{"formula": "wurtzite ZnO", "sg": "P63mc", "case": "Bi on Zn's site, net spin 1 μB at charge +2 and 0 μB at charge +1", "xc": "HSE06 + one-dimensional multiphonon theory", "remark": "other routes probably dominate; depends on where the coupling is taken; such values missed their lab check badly, and real capture can be far faster", "direct NMP hole capture cross section, 300 K, charge state +1 [cm²]": 2.4e-20, "direct NMP hole capture cross section, 150 K, charge state +1 [cm²]": 3.1e-21, "direct NMP hole capture cross section, 450 K, charge state +1 [cm²]": 6e-20, "hole trapping coefficient at room temperature via direct multiphonon emission, trap charge state +1 prior to capture [cm³/s]": 2.2e-13, "activation energy of the hole capture cross section near 300 K for charge state +1 [eV]": 0.07}
{"formula": "planar-constrained hexagonal h-Al0.75Sc0.25N with 2.08% of the cations replaced by Zn and 2.08% by Hf", "case": "fully relaxed Al34Sc12HfZnN48 supercell, one special quasi-random structure", "xc": "r2SCAN", "remark": "the same calculation in HSE06 missed its lab check", "theoretical band gap (counting any defect levels) [eV]": 2.3}
{"formula": "dissociation of adsorbed Ir(CH2CHCH2)(CO)3 into adsorbed Ir(CH2CCH2)(CO)3 and H on CH2CHCH2-precovered Ir(111) (3.1 CH2CHCH2 per nm²)", "case": "periodic surface cell of 1.61 square nanometres", "xc": "harmonic transition-state theory on RPBE//rev-vdW-DF2", "remark": "a bond is so stretched that an adsorbate may be little more than its pieces; a ligand is bound by another atom than usual; the barrier may be far too high, as the path may not begin at the reactant's lowest pose; may be too fast, as any rise to the separated fragments isn't counted; the reactant is unbound in this method, so this means little", "log₁₀ of the forward rate constant kf (s⁻¹) at 200 °C": 8.1, "log₁₀ of the forward rate constant kf (s⁻¹) at 300 °C": 9.0, "log₁₀ of the forward rate constant kf (s⁻¹) at 400 °C": 9.6}
{"formula": "the reaction Rh(EtCp)(CO)2(g) + 5/14 CH3CH(CH3)OH(g) → Rh(s) + 5/7 cyclo[C(CHCH3)CHCHCHCH](g) + 5/14 CH3C(CH2)OH(g) + 2 CH2CO(g)", "xc": "rev-vdW-DF2", "remark": "this method missed its lab check, putting depositions too far uphill", "electronic reaction energy ΔEr [eV]": 2.83, "free energy change of the reaction at 200 °C, 1 bar of each gas [eV]": 1.26, "free energy change of the reaction at 300 °C, 1 bar of each gas [eV]": 0.97, "free energy change of the reaction at 400 °C, 1 bar of each gas [eV]": 0.69}
{"formula": "In-Zn-O in the amorphous phase (In:Zn at. ratio 1:3)", "case": "O atom (bonded to 1 In and 3 Zn; 3.41 Å from the defect) at interstitial H (charge -1; as H on metal; nearest metals Zn at 1.6 Å, Zn at 1.7 Å, In at 3.0 Å, Zn at 3.0 Å and In at 3.1 Å)", "xc": "r2SCAN", "remark": "not checked against measurements; a learned potential made the glass; the structure isn't a minimum in HSE06; usually not the lowest form at this charge; without the cell's charged background, about 0.2 eV higher per unit of positive charge; with the core hole its sign may differ", "initial-state O 1s core-level shift (CLS) from the mean O binding energy in the defect-free film [eV]": 0.11, "defect-induced initial-state shift in the O 1s binding energy of the same atom [eV]": -0.04}
{"formula": "a-SiC:H with 42 at.% H (modeled as Si40C44H60)", "case": "reaction Si-H + H2S → Si-SH + H2 of one molecule with one Si-H bond, for one typical Si–H bond of length 1.51 Å, with Si bound to 1 H and 3 C and the departing H bound to 1 Si", "xc": "r2SCAN+rVV10", "remark": "the glass is a bond-switching model", "zero-point shift in the energy of the molecular precursor state at the bond (free gas and empty glass as reference) [eV]": 0.09, "ZPE correction to the TS energy (relative to the gas-phase molecule and the empty glass) [eV]": 0.00, "ΔZPE of reaction (free gas + empty glass → reacted glass + gas-phase by-product) [eV]": -0.09}
{"formula": "O vacancy near the nitrided SiO2/Si(001) interface", "case": "d = 1.1 Å from interface 1 into a-SiO2, local coordination 2 × Si", "xc": "r2SCAN", "remark": "one site in one model; shallow levels aren't counted", "stable charge state throughout the Si band gap [e]": 0.00}
{"formula": "dissociation of adsorbed N2H4 into adsorbed NH2NH and H on (CH3)3CN-precovered Mo(321) (3.0 (CH3)3CN per nm²)", "case": "periodic surface cell of 1.67 square nanometres", "xc": "optB88-vdW//rev-vdW-DF2", "remark": "the same calculation in rev-vdW-DF2 missed its lab check on clean surfaces' barriers; the layer has a lower arrangement that the search missed; the search may have missed a lower arrangement of the layer; any barrier to entering the layer is left out", "apparent activation energy relative to the gas-phase reactant [eV]": -1.01}
{"formula": "single oxygen vacancy near the interface between (100)-oriented orthorhombic HfO2 and the amorphous Al2O3 beneath it", "case": "2.8 Å deep on the o-HfO2 side of interface 2, site bound to 4 Hf", "xc": "TASK", "remark": "one site in one model; the same calculation in HSE06 missed its lab check", "effective U for charge state 0 [eV]": 1.58, "effective U for charge state -1 [eV]": 0.48}
{"formula": "a-In–Ga–Zn–O with cation ratio In:Ga:Zn = 5:1:3", "case": "In atom (bonded to 6 O; 3.25 Å from the defect) at an O vacancy (charge +2; the missing O was bonded to 2 In and 2 Zn; nearest metals In at 2.1 Å, Zn at 2.4 Å, In at 2.6 Å, Zn at 2.8 Å and Zn at 2.8 Å)", "xc": "r2SCAN", "remark": "such values missed their lab check, which had only other elements; a learned potential made the glass; includes a lasting rearrangement of the glass", "¹¹⁵In nuclear quadrupole coupling constant (C_Q) [MHz]": -173, "quadrupole asymmetry parameter η": 0.80}
{"formula": "(111) face of bare aluminum", "case": "ordered monolayer of the carboxylic acid C7H6O2 (R-COOH → RCOO* + ½ H2, R = phenyl), molecular coverage 4.84 nm⁻², 2 per periodic cell", "xc": "optB88-vdW on rev-vdW-DF2 geometries", "remark": "this kind of calculation missed its lab check; such changes were mostly too negative; noisy by about 0.05 eV; a thicker slab binds a little more weakly", "ΔWF upon coating [eV]": -1.61}
{"formula": "Ga_As near the HfO2/GaAs(110) interface", "case": "1.1 Å into the GaAs from interface 1, the upper (110) face of GaAs against HfO2, at a site bonded to 3 Ga + 1 Hf, Fermi level at the VBM of GaAs, against α-Ga and grey As", "xc": "r2SCAN", "remark": "one site in one model; not checked against measurements", "ΔHf (q = +2) [eV]": 2.55, "ΔHf (q = +1) [eV]": 1.96, "ΔHf (q = 0) [eV]": 1.60}
{"formula": "MoN", "sg": "Pnma", "case": "vacancy-mediated Mg diffusion, substituting for Mo, with an Mo vacancy partner, cell setting b < c < a", "xc": "r2SCAN", "remark": "a structure wasn't relaxed in its final electronic state", "Bader charge on Mg at the saddle point [e]": 1.71, "Mg magnetic moment at the saddle point [μB]": 0, "transition-state relaxation volume [Å^3]": -2.1, "d_min(Mg-N) at the TS [Å]": 2.08}
{"formula": "gas-phase formation of Ti(CH3CH2O)F3 and HF from TiF4 and CH3CH2OH by protonolysis", "xc": "ωB97X-D3(BJ)", "Ti–F bond distance (reacting bond, first reactant) [Å]": 1.74, "Mayer bond order of the reacting Ti-F bond in the first reactant": 0.98, "net charge on the Ti atom in reactant 1 by Hirshfeld partitioning [e]": 0.84, "length of the reacting H–O bond in the second reactant [Å]": 0.96, "second-reactant Mayer bond order for the H–O bond that undergoes reaction": 0.98}
{"formula": "a-In–Ga–Zn–O with cation ratio In:Ga:Zn = 1:4:1", "case": "Ga atom (bonded to 4 O at 1.84 to 1.94 Å), melt-quench model no. 8, without defects", "xc": "LAK on r2SCAN geometries", "remark": "such values missed their lab check; a learned potential made the glass", "⁷¹Ga quadrupolar coupling constant C_Q [MHz]": -12.9}
{"formula": "orthorhombic (Pca2_1) HfO2(001) ferroelectric capacitor with Ti-terminated TiN(111) electrodes at zero bias", "case": "8 cation planes thick, rock-salt TiN strained to fit the film, abrupt single-domain model, polarization counted from cubic fluorite, with 1 O removed for each outermost cation at its top interface, polarized toward the top interface, at the interface that the polarization points toward", "xc": "r2SCAN+rVV10", "remark": "not checked against measurements; the film reconstructed here", "number of contacts per unit area between film Hf and electrode Ti atoms [per nm²]": 29.3, "shortest contact distance between film Hf and electrode Ti atoms [Å]": 2.82, "mean interfacial bond length between film Hf and electrode Ti [Å]": 3.27}